DFT results

otherwise bare AlN(10-10), reaction H2O(g) + Cl* → OH* + HCl(g) (exchange with a surface group; the molecule's H atom bonds to the surface group's Cl atom, and the rest of the molecule stays on the surface) at a surface Al atom, neighbouring N site occupied by H, cell area 1.23 nm²
functional: transition-state theory on RPBE//r²SCAN+rVV10
remark: not checked against measurements; a barrierless path may exist; the products lie above the transition state; the saddle may be that of another motion
log10 of the gas-surface reaction rate in s⁻¹ per free site at a reactant gas pressure of 1 Torr and 1100 °C: 1.0
log10 of the gas-surface reaction rate in s⁻¹ per free site at a reactant gas pressure of 1 Torr and 1350 °C: 1.4
log10 of the gas-surface reaction rate in s⁻¹ per free site at a reactant gas pressure of 1 Torr and 1600 °C: 1.7

clean InAs(110), reaction SiH4(g) → SiH3* + H* (dissociative adsorption; SiH3 goes to the As atom and H to the In atom) at two bonded surface atoms (bare In and bare As), 1.57 nm² cell
functional: transition-state theory on RPBE//r²SCAN+rVV10
remark: r2SCAN+rVV10 missed its lab check on barriers
log10 of the gas-surface reaction rate in s⁻¹ per free site at a reactant gas pressure of 1 Torr and 400 °C: -8.9
log10 of the gas-surface reaction rate in s⁻¹ per free site at a reactant gas pressure of 1 Torr and 550 °C: -6.7
log10 of the gas-surface reaction rate in s⁻¹ per free site at a reactant gas pressure of 1 Torr and 700 °C: -5.2

α-cristobalite SiO2(101) with 4.9 single silanols per nm², reaction O-Sb(OEt)2* + H2S → O-Sb(OEt)(SH)* + EtOH (co-reactant's ligand exchange; following O-H* + Sb(OEt)3 → O-Sb(OEt)2* + EtOH; the grafted Sb is bonded to one O of the surface), 1.63 nm² cell
functional: transition-state theory on rev-vdW-DF2//r²SCAN+rVV10
remark: r2SCAN+rVV10 missed its lab check on barriers
log10 of the gas-surface reaction rate in s⁻¹ per free site at a reactant gas pressure of 1 Torr and 100 °C: 0.5
log10 of the gas-surface reaction rate in s⁻¹ per free site at a reactant gas pressure of 1 Torr and 200 °C: 0.7
log10 of the gas-surface reaction rate in s⁻¹ per free site at a reactant gas pressure of 1 Torr and 300 °C: 0.8
log10 of the gas-surface reaction rate in s⁻¹ per free site at a reactant gas pressure of 1 Torr and 400 °C: 1.0
log10 of the rate constant in s⁻¹ from the adsorbed state at 100 °C: 6.1
log10 of the rate constant in s⁻¹ from the adsorbed state at 200 °C: 7.2

Si(100)-(2×1):Cl with one Cl on each dimer atom, etch step (*Si)SiCl3 + Br(g) → *Si• + SiBrCl3(g) (Br• breaking the last Si-Si back bond; once the site has reacted with 2 Cl2), in-plane supercell area: 1.18 nm2
functional: transition-state theory on r²SCAN+rVV10
remark: this method missed its lab check on barriers; a lower path may exist; includes the strain of a crowded layer; semilocal DFT tends to lower or remove radicals' barriers; without the halogen atom's spin-orbit coupling
log10 of the rate of passing over the activation barrier in s⁻¹ per available site, gas reactant at 1 Torr, 25 °C: -0.4
log10 of the rate of passing over the activation barrier in s⁻¹ per available site, gas reactant at 1 Torr, 250 °C: 1.6
log10 of the rate of passing over the activation barrier in s⁻¹ per available site, gas reactant at 1 Torr, 600 °C: 2.7

hydroxylated monoclinic-phase HfO2(-111) at 2.3 terminal plus 2.3 bridging OH per nm², reaction O-GaMe2* + H2O → O-GaMe(OH)* + CH4 (co-reactant's ligand exchange; following O-H* + GaMe3 → O-GaMe2* + CH4; the grafted Ga is bonded to one O and one OH of the surface), computational cell spanning 1.31 nm^2
functional: transition-state theory on HSE06-D3(BJ)//r²SCAN+rVV10
remark: r2SCAN+rVV10 missed its lab check on barriers; a higher saddle may lie on the way; the barrier may be largely the molecule's release from another site
log10 of the pseudo-first-order rate constant (s⁻¹) for reaction of a free site with the gas at 1 Torr and 400 °C: 1.9
log10 of the rate constant (s⁻¹) for reaction from the adsorbed state at 100 °C: -3.8
log10 of the rate constant (s⁻¹) for reaction from the adsorbed state at 200 °C: -0.4
log10 of the rate constant (s⁻¹) for reaction from the adsorbed state at 300 °C: 1.8
log10 of the rate constant (s⁻¹) for reaction from the adsorbed state at 400 °C: 3.4

(0001)-oriented β-Si3N4 capped with F and NH at respective areal densities of 6.0 and 6.0 per nm², etch step (*N)2(*NH)SiF + FNO(g) → (*N)2SiF2 + *NH(NO) (FNO breaking the Si-N back bond (to *NH)), lateral cell size: 1.50 nm²
functional: transition-state theory on r²SCAN+rVV10
remark: this method missed its lab check on barriers; a lower path may exist
log₁₀[r(1 Torr, 25 °C)/s⁻¹] for reaction from the gas phase (r per free site): -14.6
log₁₀[r(1 Torr, 250 °C)/s⁻¹] for reaction from the gas phase (r per free site): -8.2
log₁₀[r(1 Torr, 600 °C)/s⁻¹] for reaction from the gas phase (r per free site): -4.7
log10 of the rate constant in s⁻¹ for reaction from the adsorbed state at 25 °C: -10.1
log10 of the rate constant in s⁻¹ for reaction from the adsorbed state at 250 °C: -1.4
log10 of the rate constant in s⁻¹ for reaction from the adsorbed state at 600 °C: 3.2

(10-14) facet of MgCl2, ligand transfer Cl* + CH3COOH → CH3COO* + HCl, which hands CH3COO to a top Mg atom (originally bonded to 5 Cl), in-plane supercell area: 1.56 nm2
functional: transition-state theory on RPBE//r²SCAN+rVV10
remark: r2SCAN+rVV10 missed its lab check on barriers
log10 of the rate of passing over the activation barrier in s⁻¹ per available site, gas reactant at 1 Torr, 150 °C: -3.2
log10 of the rate of passing over the activation barrier in s⁻¹ per available site, gas reactant at 1 Torr, 250 °C: -2.4
log10 of the rate of passing over the activation barrier in s⁻¹ per available site, gas reactant at 1 Torr, 350 °C: -1.9
log10 of the rate constant (s⁻¹) from the adsorbed state at 150 °C: 2.6
log10 of the rate constant (s⁻¹) from the adsorbed state at 250 °C: 4.6
log10 of the rate constant (s⁻¹) from the adsorbed state at 350 °C: 5.9

Ge(100)-(2×1) bearing one H and one SH per dimer, with the SH groups lined up along one side of the row, etch step (*Ge)2(*GeH)Ge(SH) + H2O(g) → (*Ge)2(*GeH)Ge(OH) + H2S(g) (H2O replacing SH), Ge site with initial Ge–S 2.26 Å and Ge–Ge 2.45/2.46/2.50 Å, 1.28 nm² cell
functional: transition-state theory on r²SCAN+rVV10
remark: this method missed its lab check on barriers
log10 of the rate of passing over the activation barrier in s⁻¹ per available site, gas reactant at 1 Torr, 25 °C: -11.5
log10 of the rate of passing over the activation barrier in s⁻¹ per available site, gas reactant at 1 Torr, 250 °C: -5.8
log10 of the rate of passing over the activation barrier in s⁻¹ per available site, gas reactant at 1 Torr, 600 °C: -2.6
log10 of the rate constant (s⁻¹) from the adsorbed state at 25 °C: -8.1
log10 of the rate constant (s⁻¹) from the adsorbed state at 250 °C: 0.4
log10 of the rate constant (s⁻¹) from the adsorbed state at 600 °C: 4.8

amorphous Al2O3 with 7.2 F/nm², ligand transfer F* + HI → I* + HF, which hands I to a top Al atom (originally bonded to 2 O and 2 F), in-plane supercell area: 1.11 nm2
functional: transition-state theory on HSE06-D3(BJ)//r²SCAN+rVV10
remark: r2SCAN+rVV10 missed its lab check on barriers; a lower path may exist; one patch of a glass that a learned potential made; the barrier may be largely the molecule's release from another site; the surface is metastable, as it has a lower form
log10 of the rate of passing over the activation barrier in s⁻¹ per available site, gas reactant at 1 Torr, 150 °C: -0.6
log10 of the rate of passing over the activation barrier in s⁻¹ per available site, gas reactant at 1 Torr, 250 °C: 0.0
log10 of the rate of passing over the activation barrier in s⁻¹ per available site, gas reactant at 1 Torr, 350 °C: 0.4
log10 of the rate constant (s⁻¹) from the adsorbed state at 150 °C: 2.2
log10 of the rate constant (s⁻¹) from the adsorbed state at 250 °C: 4.1
log10 of the rate constant (s⁻¹) from the adsorbed state at 350 °C: 5.4

bare GaAs(110) facet, reaction H2 → H* + H* (dissociative adsorption), 1.35 nm² simulation cell
functional: transition-state theory on ωB97M-V//r²SCAN+rVV10
remark: r2SCAN+rVV10 missed its lab check on barriers
log10 of the gas-surface reaction rate in s⁻¹ per free site at a reactant gas pressure of 1 Torr and 100 °C: -14.9
log10 of the gas-surface reaction rate in s⁻¹ per free site at a reactant gas pressure of 1 Torr and 200 °C: -10.9
log10 of the gas-surface reaction rate in s⁻¹ per free site at a reactant gas pressure of 1 Torr and 300 °C: -8.4
log10 of the gas-surface reaction rate in s⁻¹ per free site at a reactant gas pressure of 1 Torr and 400 °C: -6.5

clean GaN(10-10), reaction N2H4(g) → NH2* + NH2* (dissociative adsorption; NH2 goes to the Ga atom and NH2 to the N atom) at two top atoms that face each other across a trough (bare Ga and bare N), 1.32 nm² cell
functional: transition-state theory on rev-vdW-DF2//r²SCAN+rVV10
remark: r2SCAN+rVV10 missed its lab check on barriers
log10 of the gas-surface reaction rate in s⁻¹ per free site at a reactant gas pressure of 1 Torr and 700 °C: 0.5
log10 of the gas-surface reaction rate in s⁻¹ per free site at a reactant gas pressure of 1 Torr and 900 °C: 0.9
log10 of the gas-surface reaction rate in s⁻¹ per free site at a reactant gas pressure of 1 Torr and 1100 °C: 1.2
log10 of the rate constant in s⁻¹ from the adsorbed state at 700 °C: 2.9
log10 of the rate constant in s⁻¹ from the adsorbed state at 900 °C: 4.9
log10 of the rate constant in s⁻¹ from the adsorbed state at 1100 °C: 6.4

(110) facet of MgF2, ligand transfer F* + HCOOH → HCOO* + HF, which hands HCOO to a top Mg atom (originally bonded to 5 F), in-plane supercell area: 1.58 nm2
functional: transition-state theory on rev-vdW-DF2//r²SCAN+rVV10
remark: r2SCAN+rVV10 missed its lab check on barriers; a lower path may exist
log10 of the rate of passing over the activation barrier in s⁻¹ per available site, gas reactant at 1 Torr, 350 °C: 1.7
log10 of the rate constant (s⁻¹) from the adsorbed state at 150 °C: -1.8
log10 of the rate constant (s⁻¹) from the adsorbed state at 250 °C: 0.9
log10 of the rate constant (s⁻¹) from the adsorbed state at 350 °C: 2.8